Computed values

Calculations on Ni₃BBrO₈ (R-3m) (start: HSE06) with DFT (HSE06) yield a band gap of the HSE06 run from which G0W0 starts of 2.41 eV.
With DFT-r2SCAN, we obtain for Ga₃Cr₆CN₂ (P6₃/mcm) a density of 6.66 g/cm³, a cohesive energy of 4.23 eV/atom and a states at Fermi level of 0.536 per eV per atom.
Calculations on TaAg₂SbO₆ (P2₁) with r2SCAN+rVV10 yield a net moment of 0.0 μB/atom.
With DFT-r2SCAN, we obtain for BaPdAl2O5 (C2) an energy of formation of -2.6 eV/atom.